LDA run on ScGe2BiTe5 (No. 160) finished: cell volume per atom = 29 Å3/atom
MS2 run on Ta6GaSi (P-6m2) finished: formation energy from the elements = 0.0 eV atom⁻¹
r²SCAN-L run on Cs2TcF6 (P-3m1), +1.5% shear strain between [1-100] and [0001] (remark: doubtful: the average over energy may be far from the value at the Fermi level itself, and can even change the other way) finished: mean density of states in a window of roughly ±0.2 eV centred on EF = 1.829 states/eV per atom
OFR2 run on intermetallic W3ReMn8 (No. 156) finished: formation energy from the elements = -0.1 eV atom⁻¹